{"compound": "Pt3TaTeSe7", "space_group": "Pm", "system": "freestanding sheet, 1-layer", "method": "vdW-DF3-opt2", "DOS within ~0.2 eV of EF [states/eV per atom]": 0.400}
{"compound": "BaSrIrGa", "space_group": "R3m", "method": "DFT (LDA)", "DOS within ~0.2 eV of EF [states/eV per atom]": 0.849, "mean Fermi velocity ⟨vF⟩ [10⁵ m/s]": 2.565}
{"compound": "Ir2Pt (001)", "space_group": "Cmcm", "system": "9.6-Å-thick slab", "method": "DFT-HSE06", "DOS within ~0.2 eV of EF [states/eV per atom]": 0.976}
{"compound": "Ti2WCu", "space_group": "P4/mmm", "method": "TASK", "DOS within ~0.2 eV of EF [states/eV per atom]": 0.863, "mean Fermi velocity ⟨vF⟩ [10⁵ m/s]": 3.741}
{"compound": "CoNiCu4 (010)", "space_group": "Cm", "system": "7.4-Å-thick slab", "method": "DFT-HSE06", "DOS within ~0.2 eV of EF [states/eV per atom]": 0.222, "spin polarisation of the electronic states near the Fermi level [%]": 2.32, "maximum site-projected spin moment [Bohr magnetons]": 2.041}
{"compound": "Zr4FeGa (110)", "space_group": "P4/mcc", "system": "9.1-Å-thick slab", "method": "DFT-PBEsol", "DOS within ~0.2 eV of EF [states/eV per atom]": 0.994}
{"compound": "ZrNb2Mo", "space_group": "P4/mmm", "method": "r²SCAN-L", "DOS within ~0.2 eV of EF [states/eV per atom]": 1.227, "mean Fermi velocity ⟨vF⟩ [10⁵ m/s]": 4.123}
{"compound": "Nb4RhPt3 (110)", "space_group": "P4/mmm", "system": "9.9-Å-thick slab", "method": "DFT-HSE06", "DOS within ~0.2 eV of EF [states/eV per atom]": 0.697}